Simulation summary

| Crystal | System | Theory | Remark | Result |
|---|---|---|---|---|
| gas-phase reaction Al(N(CH3)2)2(EtCp) → Al(cyclo[C(CH2)CHCHCHCH])(N(CH3)2)2 + CH3 | - | ωB97M-V//PBE0-D3(BJ) | not checked against measurements | ΔH_rxn at 298 K 329.6 kJ mol⁻¹ |
| gas-phase reaction WCl5 + Si(NH2)4 → W(NH2)Cl4 + SiCl(NH2)3 | second reactant: a molecular model of an amino group; surface modeled: silicon nitride | ωB97M-V//ωB97X-D3(BJ) | not checked against measurements; strong spin-orbit coupling is left out | heat of reaction ΔH at 298 K -68.8 kJ mol⁻¹; ΔG_rxn (100 °C, 1 bar) -77.1 kJ mol⁻¹; ΔG_rxn (200 °C, 1 bar) -79.5 kJ mol⁻¹; ΔG_rxn (300 °C, 1 bar) -82.0 kJ mol⁻¹; ΔG_rxn (400 °C, 1 bar) -84.5 kJ mol⁻¹ |
| gas-phase reaction Co(MeCp)2 + HF → Co(MeCp)F + MeCpH | - | ωB97M(2)//PBE0-D3(BJ) | not checked against measurements; far from the other functionals; a ground state's spin is unsure | heat of reaction at 298 K (ΔH, negative if exothermic) 200.5 kJ mol⁻¹ |
| gas-phase reaction CH3CH(CH3)CH3 → CH3CHCH3 + CH3 | - | ωB97M-V//PBE0-D3(BJ) | - | ΔH_rxn at 298 K 367.6 kJ mol⁻¹ |
| gas-phase reaction AlH2(CH2CHCH2) → AlH(CH2CHCH2) + H | - | ωB97M(2)//PBE0-D3(BJ) | not checked against measurements | ΔH_rxn at 298 K 344.9 kJ mol⁻¹ |
| gas-phase reaction CH3N(CH3)CH2C(CH3)O → CH3C(CH2)O + N(CH3)2 | - | rev-vdW-DF2//PBE0-D3(BJ) | not checked against measurements | ΔH_rxn at 298 K 288.3 kJ mol⁻¹ |
| the gas-phase silylation HfF4 + Si2H6 → Hf(SiH3)F3 + SiH3F | - | r2SCAN-D4//ωB97X-D3(BJ) | not checked against measurements | heat of reaction ΔH at 298 K 100.2 kJ mol⁻¹ |
| bimolecular oxidative-addition reaction between PtCl₂(CO)(g) and SiH₄(g) producing PtH(SiH₃)Cl₂(CO)(g) | - | CCSD(T)//ωB97X-D3(BJ) | the same calculation in ωB97M-V missed its lab check on transition metals' reaction enthalpies; a species has a lower, rearranged form; the bond is only partly broken in the product | heat of reaction ΔH at 298 K -130.9 kJ mol⁻¹ |
| formation of SiH₂FSiF₃ from SiF₄ and SiH₂ via gas-phase insertion | - | CCSD(T)//ωB97X-D3(BJ) | - | heat of reaction ΔH at 298 K -176.0 kJ mol⁻¹ |
| gas-phase ligand exchange Rh(Me-amd)(CO)2 + BH3 → RhH(CO)2 + BH2N(C(CH3)(NCH3))(CH3) | Me-amd: N,N'-dimethylacetamidinate | r2SCAN-D4//ωB97X-D3(BJ) | not checked against measurements | heat of reaction ΔH at 298 K -1.5 kJ mol⁻¹ |
| gas-phase reaction cyclo[CH2CH2CH2CH2CHCH] → cyclo[CCHCH2CH2CH2CH] + H2 | - | r2SCAN+rVV10//PBE0-D3(BJ) | not checked against measurements | ΔH_rxn at 298 K 289.7 kJ mol⁻¹ |
| gas-phase reaction Al(CH3)3 + SiF(OH)(OSiH3)2 → Al(OSiF(OSiH3)2)(CH3)2 + CH4 | second reactant: a molecular model of a silanol beside a fluoride; surface modeled: silica | PBE0-D3(BJ)//ωB97X-D3(BJ) | not checked against measurements; the new group bends back onto the metal, which a surface may not allow | heat of reaction ΔH at 298 K -176.9 kJ mol⁻¹ |